## TiN(111), with a full layer of O in the places of the next N, and H on one O in three, Xe atom (no bond to the surface) of reacted XeF2 (split into Xe (with no bond to the surface) and 2 × F (on Ti)), coverage 1.08 per nm²
PBEsol ΔSCF on r2SCAN+rVV10 geometries results
remark: not checked against measurements; an idealized termination; other products may be lower; the hole is probably overscreened in this small cell
ΔE_B(Xe 3d5/2) relative to Xe bound to 2 F in XeF2(g), with the adsorbate-free work function φ added to the Fermi-referenced E_B: -4.61 eV

## a-SiO2 functionalized with OH at 4.1 groups/nm², Xe atom (in FXe; bonded to F, and to O of the surface) of reacted XeF2 (split into FXe (on O) and F (on Si)), at a coverage of 0.69/nm²
PBEsol ΔSCF on r2SCAN+rVV10 geometries results
remark: not checked against measurements; one small patch, and a learned potential made the glass; the surface is metastable, as it has a lower form; other products may be lower; less sure, as electrons probably drifted into a level that the hole pulls down
xenon 3d5/2 core-electron binding energy shift (ΔCEBE) from Xe bonded to 2 F in gaseous XeF2: -1.42 eV

## clean Ge(100)-p(2×2) surface with asymmetric dimers, Xe atom (no bond to the surface) of reacted XeF2 (split into Xe (with no bond to the surface) and 2 × F (on Ge)), at a coverage of 0.78/nm²
r2SCAN ΔSCF on r2SCAN+rVV10 geometries results
remark: not checked against measurements; other products may be lower
xenon 3d5/2 core-electron binding energy shift (ΔCEBE) from Xe bonded to 2 F in gaseous XeF2: -4.45 eV
initial-state part of BE(Xe 3d5/2) − BE(3d5/2 of Xe bonded to 2 F in XeF2 gas): -2.55 eV
final-state contribution to the Xe 3d5/2 core-level shift relative to Xe bonded to 2 F in gas-phase XeF2: -1.90 eV

## adsorbate-free Mo (110) facet, Xe atom (bonded to Mo of the surface) of reacted XeF2 (split into Xe (on Mo) and 2 × F (on Mo)), at a coverage of 0.89/nm²
RPBE ΔSCF on r2SCAN+rVV10 geometries results
remark: not checked against measurements; other products may be lower
ΔE_B(Xe 3d5/2) relative to Xe bound to 2 F in XeF2(g), with the adsorbate-free work function φ added to the Fermi-referenced E_B: -4.43 eV